Computed values

Cd6SnSiNF [F-43m]
functional: HSE06
remark: without LO-TO splitting
maximum zone-center phonon frequency (no LO-TO splitting): 353 cm-1

CuCo₅Pt₂ [Cmmm]
functional: PBEsol
net magnetization: 1.13 Bohr magnetons per atom

MoAu4 [I4/m]
functional: PBEsol
formation enthalpy: 0.25 eV atom⁻¹

YSc4InN6 [P2/m]
functional: PET-MAD-S 1.6 (machine-learned potential)
average volume per atom: 12.1 Å³/atom

Sn2Ge2SeSTe2 [Pm], at 2 GPa
functional: PBEsol
average volume per atom: 24.6 Å³/atom

Pd5Ag2Te [I4mm], -2.4% uniaxial strain along [001]
functional: rSCAN
electronic DOS in a window of about ±0.2 eV centered on the Fermi energy: 0.397 states/eV per atom

MgCd3Hg2Te6 [C2]
functional: TM
theoretical lowest direct bandgap: 0.700 eV

AuCu5 [Pmmn], +1.5% uniaxial strain along [001]
functional: EAM (force field)
average volume per atom: 12.6 Å³/atom

CdSr₂H₆ [I4/mmm]
functional: LDA
remark: doubtful: the gap is so narrow that the bands may be inverted
average electron effective mass: 0.41 mₑ

AgC4N3 [Ima2]
functional: r2SCAN+D3(BJ)
average volume per atom: 14.9 Å³/atom

Al2Si2S5O [Cm]
functional: r2SCAN+D3(BJ)-ATM
formation enthalpy: -1.23 eV atom⁻¹

monoclinic CBr₄ [C2/c], at 6 GPa
functional: r2SCAN+rVV10
mh* (harmonic average over directions): 1.065 mₑ

Nb6V [R-3]
functional: PET-OMAD-S (machine-learned potential)
G_VRH: 20.87 GPa
Hill-averaged Young's modulus: 59.80 GPa
c11: 173.9 GPa
c12: 131.4 GPa
c13: 140.2 GPa
c33: 165.2 GPa

TaAg₂LiSe₄ [I-4], -3% uniaxial strain along [100]
functional: r2SCAN
remark: doubtful
average electron effective mass: 0.77 mₑ

PtNiRuTa [Pmmm]
functional: PBEsol
average volume per atom: 13.9 Å³/atom

GaCuU [P-62m]
functional: HSE06
remark: doubtful: it relaxed to a cell whose proportions differ from the given one's by over 8%
theoretical band gap: 0.00 eV

SiSbTe₃ [Cm], Cm order with 33% unlike pairs
functional: r2SCAN+rVV10
lattice constant a: 7.009 Å
cell length b: 4.044 Å
lattice constant c: 10.59 Å
volumetric mass density: 6.046 g/cm3
mean nearest-neighbor separation: 2.874 Å

CSe₂ [Pbcn], at 6 GPa
functional: LDA
remark: doubtful
mh* (harmonic average over directions): 0.383 mₑ

SrCuPb [P63/mmc]
functional: vdW-DF-C09
average volume per atom: 25.9 Å³/atom

Cu₄Fe₃ [R3], +4.5% biaxial strain in the (10-10) plane, other dimensions held
functional: HSE06
theoretical band gap: 0.00 eV

Mn₉Sc₂Tb₃Si₇ [Pm]
functional: PBE
average volume per atom: 15.7 Å³/atom

Cu₃Ni₅ [Cmmm]
functional: MS-B86bl
net magnetization: 0.31 Bohr magnetons per atom

Ga [Pa-3]
functional: r2SCAN
remark: doubtful
electronic DOS in a window of about ±0.2 eV centered on the Fermi energy: 0.391 states/eV per atom

Li₂Cu₂Pd [R-3m]
functional: LDA
average volume per atom: 11.7 Å³/atom

Co₅Ti [Cm], +0.75% biaxial strain in the (010) plane
functional: PBEsol
lattice constant a: 9.183 Å
cell length b: 2.520 Å
lattice constant c: 5.915 Å
volumetric mass density: 8.613 g/cm3
mean nearest-neighbor separation: 2.423 Å
minimum first-shell distance around Ti: 2.453 Å

GaNi₂Ru [P4/mmm]
functional: r2SCAN
remark: doubtful
formation enthalpy: -0.13 eV atom⁻¹

PtSnHfS₆ [P-31c]
functional: r2SCAN+rVV10
average electron effective mass: 1.11 mₑ

InLa₃Ba₃O₉ [R3]
functional: WC
remark: doubtful
mh* (harmonic average over directions): 2.237 mₑ

B19 RhMo
functional: PBEsol
theoretical band gap: 0.00 eV
experiment: RhMo (phase not stated): band gap 0 eV (a metal, no gap)

Ni₃Ti [P2₁/m]
functional: OFR2
remark: doubtful: it includes the strain energy of another functional's geometry
formation enthalpy: -0.43 eV atom⁻¹
experiment: Ni3Ti (hexagonal, P63/mmc): formation enthalpy -33.5 kcal/mol (298 K)

Ni₂NbSi [Fm-3m]
functional: SevenNet-0 (machine-learned potential)
c11: 189.9 GPa
c12: 223.3 GPa
c44: 21.19 GPa

C₆H₄ClBi₃ [P-1]
functional: LDA
remark: doubtful: it includes the strain energy of another functional's geometry
formation enthalpy: 0.62 eV atom⁻¹